Computed values

1. H-covered Si(001)-2×1, strained by +3.0% in its plane, neutral Ge atom on Si's site, lateral cell area of 2.51 nm²: HSE06-D3(BJ)//r2SCAN+rVV10 (remark: r2SCAN+rVV10 missed its lab check) segregation energy from the ninth to the top atomic layer, negative if favourable 0.10 eV, second-layer (first subsurface layer) segregation energy, referenced to the ninth layer, negative if favourable -0.02 eV, segregation energy from the ninth to the third atomic layer (between the dimer rows), negative if favourable -0.05 eV, E(layer 3, under a dimer row) − E(layer 9) 0.05 eV, segregation energy from layer 9 to layer 4 (between dimer rows), negative if favorable -0.04 eV, ΔE_seg (L9 → L4, sub-dimer-row site), <0 favourable 0.04 eV